DFT results

Within r2SCAN, tetragonal NdFe2Ge2 [I4/mmm, No. 139] (remark: 4f levels left out) is found to have a theoretical E_gap of 0.00 eV.

Within r2SCAN+U, orthorhombic Fe2WO6 [Pbcn, No. 60] is found to have a ρ of 6.82 g/cm³ and a formation energy with respect to competing phases of 10 meV atom⁻¹.

monoclinic RaMo(AsO4)2 [C2/m, No. 12] was studied in r2SCAN+U, where its E_form equals -2.01 eV per atom.

Within r2SCAN, monoclinic Nd2HgO4 [C2/m, No. 12] is found to have a bulk modulus B_0 of 109 GPa.